Calculated properties

With r2SCAN, we obtain for orthorhombic BiBa2TlTe4 (#65) a mass density of 6.14 g/cc.
Calculations on hexagonal RhLaTe (#186) with r²SCANh yield a mass density of 8.39 g/cc.
Calculations on ThCr2Si2-type SrCo2P2 (I4/mmm) with r2SCAN yield a mass density of 5.39 g/cc, an energy relative to competing phases of -72 meV/atom, a cohesive energy of the solid of 4.45 eV per atom and an electronic density of states at the Fermi level N(EF) of 0.47 per eV per atom.
Calculations on Hg3Ga2S2Cl8 (P-3m1) with PBE yield a mass density of 3.57 g/cc, an energy relative to competing phases of -33 meV/atom and a cohesive energy of the solid of 2.41 eV per atom.
Calculations on orthorhombic Al3CuPt4 (#65) with PBE yield a mass density of 13.35 g/cc, a cohesive energy of the solid of 5.36 eV per atom and an electronic density of states at the Fermi level N(EF) of 0.22 per eV per atom.
With r2SCAN, we obtain for ZrAuAl (F-43m) a mass density of 8.42 g/cc, an energy relative to competing phases of 30 meV/atom and a cohesive energy of the solid of 4.88 eV per atom.
Calculations on rhombohedral In3Au5Y2 (#166) with r2SCAN yield a mass density of 11.92 g/cc, a cohesive energy of the solid of 3.89 eV per atom and an electronic density of states at the Fermi level N(EF) of 0.41 per eV per atom.
Calculations on tetragonal TaBiBa2O6 (#87) with r2SCAN yield a mass density of 8.01 g/cc, an energy relative to competing phases of 11 meV/atom and a cohesive energy of the solid of 5.91 eV per atom.